Simulation summary

Compound & Space group & System & Functional & Remark & Result \\
\hline
hexagonal silicon carbide (SiC) & P6$_3$mc, no. 186 & 4H, uniaxial compressive stress along [2$\bar{1}$$\bar{1}$0] & RPBE & not checked against measurements; in r2SCAN an instability sets in before the peak & ideal compressive strength (first peak of the true stress) 127.8 GPa; engineering compressive strain at the peak stress 20 % \\
elementary step CH$_2$C(CH$_2$)CH$_2$O* + O* → CH$_2$C(CH$_2$)CHO* + OH* on Ru(10$\bar{1}$1) & - & - & rev-vdW-DF2 & not checked against measurements & reaction energy (each species adsorbed separately) 0.02 eV \\
two-atom system of uncharged H and Sn in free space & - & lowest state identified, atoms colliding head-on, vs. initial relative kinetic energy & scalar-relativistic ωB97M-V & not checked against measurements & distance of closest approach (at 1 eV) 1.231 Å; distance of closest approach (at 3 eV) 1.149 Å; distance of closest approach (at 10 eV) 0.981 Å; distance of closest approach (at 30 eV) 0.767 Å; distance of closest approach (at 100 eV) 0.527 Å; distance of closest approach (at 300 eV) 0.3547 Å \\
a shorted capacitor of polar (Pca21) ZrO2 (001) between Rh(111) electrodes & - & 8 cation planes thick, fcc Rh strained to fit the film, abrupt single-domain model, polarization counted from cubic fluorite & LDA on r2SCAN+rVV10 geometries & the same calculation in r2SCAN+rVV10 missed its lab check; includes any change in the interface's bonding & change in the electron barrier on polarization switching (pointing away from the electrode minus toward it) -0.34 eV \\
quartz (silica) & P3$_2$21, no. 154 & substitutional vanadium impurity at the Si site, charge 0, spin 1/2, about C2 symmetry, nucleus: O with 2 Si at 1.61 Å, 3.99 Å from the atom with the most spin, mean of 2 alike & r2SCAN on HSE06 geometries & in a test radical the isotropic part was over 25% off the all-electron value & isotropic ¹⁷O hyperfine coupling a -0.20 MHz; axial ¹⁷O hyperfine coupling b (A∥ = a + 2b) -0.17 MHz \\
gaseous InH(OH) & - & name: hydrido(hydroxo)indium & r2SCAN-D4//ωB97X-D3(BJ) & not checked against measurements & vertical ionization energy 8.15 eV; adiabatic ionization energy 7.22 eV; vertical electron affinity 1.19 eV; adiabatic electron affinity 1.62 eV; anion vertical detachment energy 1.98 eV \\
ferroelectric lithium tantalate & - & Cl$_\text{i}$ & r2SCAN with HSE06 band edges & a lower state may be missing; an unsure finite-size correction; the host's gap is unsure; the guest may have taken a host atom's site & transition level above valence band (+5/+3) 0.94 eV; transition level below conduction band (+5/+3) 4.50 eV \\
low-density a-InGaZnO$_4$ (4.75 g/cm³) with interstitial H & - & charge state +1, H forms a hydroxyl on an O with two In neighbours (2.12, 2.13 Å), nearest other O 3.14 Å from H & DFT (r2SCAN) & a learned potential made the glass; this method's wavenumbers just missed their lab check & harmonic O-H stretch wavenumber 3818 cm-1; O-H bond length 0.962 Å; Bader charge of H 0.59 e \\
breaking of the Si-Sn bond in a cluster model of SiGeSn, SiF$_3$-SnH$_3$, on reaction with F⁻ in the aqueous phase & - & explicit solvation by 3 further H2O, 1 mol dm⁻³ etchant, associative mechanism as an alternative to the lowest route found & r2SCAN-D4/SMD//B3LYP-D4 & this method missed its lab check; rough, as a constrained structure stands in for a saddle & Gibbs energy barrier at 25 °C (largest rise from the reactants or any minimum reached first) 26.3 kJ/mol \\
monoclinic gallium oxide & - & As$_\text{O}$, charge 0, spin 1/2, on the O site with 3 Ga at a mean 1.91 Å, about Cs symmetry, nucleus: O with 4 Ga at 1.84 to 2.19 Å, 2.94 Å from the atom with the most spin & r2SCAN on HSE06 geometries & this charge is never the stable one; in a test radical the isotropic part was over 25% off the all-electron value & isotropic ¹⁷O hyperfine coupling a -22.1 MHz; axial ¹⁷O hyperfine coupling b (A∥ = a + 2b) -4.85 MHz \\
aqueous conversion of [Ag(C3H2O4)(H2O)2]⁻ (roughly seesaw, singlet, ligand bound by 2 carboxyl O) to [Ag(C3H2O4)(H2O)2]⁻ (T-shaped, singlet, ligand bound by 1 carboxyl O) & - & ligand, in any protonation state: malonate & LC-ωPBE-D3(BJ)/SMD//B3LYP-D4 with no outer waters & not checked against measurements & standard Gibbs energy change at 25 °C 1.6 kJ/mol \\
unsupported (111) thin film of fluorite-structured CeO$_2$ (Fm-3m) with 4 cation layers & - & adsorbate-free & PBEsol on r2SCAN+rVV10 geometries & not checked against measurements & surface energy (mean of both faces) 0.83 J/m2; energy relative to the bulk cubic (fluorite, Fm-3m) phase 329.4 meV per cation; magnitude of the difference between its faces' vacuum levels 0.00 eV \\
Pca2₁ HfO$_2$ with Ce on 12.5% of cation sites, the dopants filling neighbouring cation planes one after another along b & - & Pbcm-mediated uniform switching, O displaced through the metal planes, Hf$_{28}$Ce$_4$O$_{64}$ supercell, no external stress & DFT (PBEsol) & not checked against measurements & switching barrier 162.0 meV per formula unit; energy of the reversed state relative to the start, with the dopants left in place -0.2 meV per formula unit; spontaneous polarization (half the charge switched along c) 72.2 μC/cm² \\
interstitial hydrogen in amorphous indium gallium zinc oxide (In:Ga:Zn = 1:4:1) & - & independent structural model 2 with 174 atoms & HISS + transition-state theory with r2SCAN prefactors & a learned potential made the glass; the activation energy is too high, to judge by measurements & log10 of the defect's diffusivity in cm²/s (at 100 °C, Fermi level at the conduction band minimum, with trapping at charge -1) -25.9; log10 of the defect's diffusivity in cm²/s (at 200 °C, Fermi level at the conduction band minimum, with trapping at charge -1) -20.7; log10 of the defect's diffusivity in cm²/s (at 300 °C, Fermi level at the conduction band minimum, with trapping at charge -1) -17.2; log10 of the defect's diffusivity in cm²/s (at 400 °C, Fermi level at the conduction band minimum, with trapping at charge -1) -14.8 \\
gas-phase dissociation Co(OMe)2 → Co(OMe) + OCH3 & - & - & CCSD(T)//ωB97X-D3(BJ) & not checked against measurements; a ground state's spin is unsure & bond dissociation energy at 0 K 4.15 eV \\
anatase TiO$_2$ with 4 Ti replaced by Sn in a supercell of 8 formula units & - & stress-free P2221 structure, one SQS configuration, indexed on the ideal anatase cell with a ≤ b, 0 K single-domain value at constant strain & DFT-LDA & the same calculation in r2SCAN+rVV10 missed its lab check & permittivity between fields of ±1 MV/cm (along b) 41.4; polarization induced by 1 MV/cm (along b) 3.58 μC/cm²; energy density stored at 1 MV/cm (along b) 1.70 J/cm³ \\
non-crystalline In–Ga–Zn oxide with [In]:[Ga]:[Zn] = 1:2:1 & - & Zn atom (bonded to 5 O; 3.29 Å from the defect) at an O vacancy holding two H (charge 0; as two H on metals; the missing O was bonded to 1 In, 2 Ga and 1 Zn; nearest metals Ga at 1.8 Å, Ga at 2.1 Å, In at 2.1 Å, Zn at 2.6 Å and Zn at 3.6 Å) & DFT (r2SCAN) & not checked against measurements; a learned potential made the glass; with the core hole its sign may differ & initial-state Zn 1s binding-energy shift (relative to its element's mean in the defect-free film) -0.29 eV; initial-state Zn 1s binding-energy shift (relative to the same atom without the defect) -0.15 eV \\
monoclinic HfO2 & P21/c & Se on O's site, on the O site with 4 Hf neighbours at a mean 2.20 Å, net spin 0 μB at charge +4 and 1 μB at charge +3, in a metastable form at charge +3 & HSE06 + one-dimensional multiphonon theory & it has rearranged away from the named sites; one charge is never the lowest (negative U); from an extrapolated curve; other routes probably dominate; such values missed their lab check badly, and real capture can be far faster & direct multiphonon capture cross-section at 300 K (electron capture at charge +4) 4.6e-16 cm²; direct multiphonon capture cross-section at 150 K (electron capture at charge +4) 3e-16 cm²; direct multiphonon capture cross-section at 450 K (electron capture at charge +4) 9.1e-16 cm²; direct multiphonon capture coefficient at 300 K (electron capture at charge +4) 4.3e-09 cm³/s; activation energy of the capture cross-section near 300 K (electron capture at charge +4) 0.04 eV \\
amorphous oxide of Ga and Zn in the atomic ratio 1:1 & - & Zn atom (with a share of the trapped electrons; neighbours O at 1.94, 2.08 and 2.14 Å; nearest metal Zn at 2.49 Å; 3.65 Å from the defect) at interstitial H (charge -1; as a hydroxyl; nearest metals Zn at 2.5 Å, Ga at 2.6 Å, Zn at 2.6 Å, Zn at 2.6 Å and Zn at 2.6 Å) & HSE06 ΔSCF on r2SCAN geometries & not checked against measurements; a learned potential made the glass; it may ionize in a larger cell; metals trap two of the electrons, and in HSE06 such forms are almost never as stable as charge +1; includes a lasting rearrangement of the glass; without the cell's charged background, about 0.2 eV higher per unit of positive charge & core-level Zn 2p binding-energy shift (relative to its element's mean in the defect-free film) -0.79 eV \\
bare TiN(100) & - & tricarbonyl(trimethylenemethane)ruthenium adsorbed on a full inhibitor layer of benzotriazole (bound by benzotriazole → C6H4N3* + ½ H2; 5.0 per nm²), less one molecule per cell,, 1.78 nm² cell, gas at 10 Pa & transition-state theory on rev-vdW-DF2//r2SCAN+rVV10 & not checked against measurements; with estimated vibrations & log10 of the equilibrium fractional coverage by the intact molecule, ignoring reactions (250 °C) -10.9 \\
single Pd atom on freestanding pristine monolayer GaS & - & initial adsorption site, periodic layer of 64 atoms per supercell & r2SCAN+rVV10 & - & highest filled level relative to the vacuum (on the atom's side) -5.61 eV; lowest empty level relative to the vacuum (on the atom's side) -3.57 eV \\
the aqueous cleavage of the B-O bond of B(OH)2-OSi(OH)3 (a cluster model of borosilicate glass) by HF2⁻ with NH4⁺ & - & 3 further explicit waters, etchant at 1 mol/L, its parts already together, associative path & PBE0-D3(BJ)/SMD//B3LYP-D4 & this method missed its lab check & Gibbs energy of the reactant complex relative to the separated reactants (25 °C) 9.8 kJ/mol; Gibbs energy of the first transition state relative to the separated reactants (B-F forms, 25 °C) 36.5 kJ/mol; Gibbs energy of the first intermediate relative to the separated reactants (adduct, 25 °C) 10.9 kJ/mol; Gibbs energy of the second transition state relative to the separated reactants (2 H transfers, 25 °C) 21.4 kJ/mol; Gibbs energy of the second intermediate relative to the separated reactants (adduct, 25 °C) 23.1 kJ/mol; Gibbs energy of the third transition state relative to the separated reactants (B-O breaks, 25 °C) 38.0 kJ/mol \\
Ti in place of one Si atom 2.5 Å below the Si-terminated tetragonal MoSi2(112) surface & - & - & rev-vdW-DF2 & this method missed its lab check on pure metals & substitution energy (Ti taken from solid Ti, Si returned to solid Si) 0.17 eV; segregation energy (from the like site 4.4 Å deep, negative if this site is favored) -0.40 eV \\
monoclinic ZrO2 & P21/c & W on Zr's site, net spin 2 μB at charge 0 and 3 μB at charge -1 & hybrid DFT (HSE06) & from an extrapolated curve; such barriers missed their lab check, and real ones can be far lower & Marcus capture barrier (electron capture at charge 0) 0.13 eV \\
gaseous AlMe(NH2)2 & - & name: diamido(methyl)aluminium & r2SCAN-D4//ωB97X-D3(BJ) & not checked against measurements & adiabatic ionization energy 8.57 eV \\
cubic iridium (Ir) & Fm$\bar{3}$m, no. 225 & N_i-O_Ir defect pair (O off-center), supercell: 108 sites, separation: 5.10 Å, shared host neighbors: none, Ir neighbors: 4 for N, 3 for O & PBEsol on rescaled r2SCAN geometries & not checked against measurements; may include binding to the vacancy beside O; the interaction reaches far, so further shells and periodic images may matter & binding energy (positive if they attract) 0.256 eV \\
CH$_3$CH* ⟶ CH$_2$CH* + H* at the Si-terminated (011) facet of PtSi (lattice constants b < a < c) & - & - & harmonic transition-state theory on r2SCAN+rVV10//rev-vdW-DF2 & the same calculation in rev-vdW-DF2 missed its lab check on barriers & log10 of the forward rate constant in s⁻¹ (200 °C) 10.3; log10 of the forward rate constant in s⁻¹ (300 °C) 10.7; log10 of the forward rate constant in s⁻¹ (400 °C) 11.1; log10 of the backward rate constant in s⁻¹ (300 °C, per site at unit coverages) 3.6 \\
fully strained Si$_{0.5}$Ge$_{0.5}$(001)-(2×1) on the Si lattice, Cl-covered, in-plane strain −2.0% & - & reaction H2(g) + Cl* → H* + HCl(g) (exchange with a surface group; the two bonds swap partners) at a surface Si atom, surface cell area 2.36 nm² & HSE06-D3(BJ)//r2SCAN+rVV10 & not checked against measurements; one random arrangement of the alloy & adsorption energy before reaction (negative if bound) -0.05 eV; reaction energy (from the separated reactants to the separated products) 0.74 eV; reaction energy (from the separated reactants to the adsorbed products, before desorption) 0.53 eV; desorption energy of the gaseous product 0.22 eV \\
gas-phase dissociation AlH3(NMe3) → AlH2(NMe3) + H & - & - & CCSD(T)//ωB97X-D3(BJ) & not checked against measurements & bond dissociation energy at 0 K 3.76 eV \\
gas-phase dissociation HiPr-amd⁺ → (CH3)2CHNHC(CH3)NC(CH3)2 + H⁺ & - & parent molecule: N,N'-diisopropylacetamidine & ωB97M-V//ωB97X-D3(BJ) & not checked against measurements & dissociation energy at 0 K 9.55 eV \\
wurtzite AlN & P63mc & interstitial Pd, in the lowest form on its migration path & DFT (PBEsol) & not checked against measurements & lowest principal value of the elastic dipole (positive if it expands the crystal) (charge 0) 18.9 eV; middle principal value of the elastic dipole (positive if it expands the crystal) (charge 0) 19.7 eV; highest principal value of the elastic dipole (positive if it expands the crystal) (charge 0) 24.6 eV \\
third transition state in the aqueous cleavage of the In-O bond of In(OH)2(H2O)-OGa(OH)2(H2O) (a cluster model of an oxide of In, Ga, Zn or Sn, such as IGZO or ITO) by oxalic acid & - & 3 further explicit waters, etchant at 1 mol/L, a path on which the metal first binds the new group; at this point: In-O breaks & B3LYP-D4/C-PCM & - & In-O distance (bond to the leaving group) 3.435 Å; magnitude of the imaginary frequency 76 cm-1 \\